Pt2HfSe5Te in P3m1, No. 156, +0.75% biaxial strain in the (0001) plane
functional: r²SCAN+rVV10
remark: doubtful: the average over energy may be far from the value at the Fermi level itself, and can even change the other way
density of states within about 0.2 eV of the Fermi level: 0.103 states/eV per atom

NiCoSc6 in Fmmm, No. 69
functional: BEEF-vdW
calculated band gap: 0.0 eV

Ba2TlNbO6 in I4/m
functional: DFT-r2SCAN
calculated smallest direct gap: 2.680 eV

Y2Ga2Ge2N in I4/mmm, at 2.5 GPa
functional: DFT-PBEsol
density of states within about 0.2 eV of the Fermi level: 0.413 states/eV per atom

Hf4Ir2Co in R-3m
functional: TM
net magnetic moment: 0.1 μB/atom

Zn3STe2 in C222, No. 21, -1.5% biaxial strain in the (001) plane
functional: MACE-MPA-0 (machine-learned potential)
energy relative to the unstrained cell: 2.408 meV/atom
mean in-plane stress, positive in tension: -1.104 GPa

Fe4USi4 in I4/m, No. 87, +2.4% biaxial strain in the (001) plane
functional: DFT-PBEsol
remark: not the ground state
calculated band gap: 0.0 eV

LaAsO4 in I41/amd, No. 141, -1% biaxial strain in the (001) plane
functional: DFT-HSE06
volume: 15 Å³/atom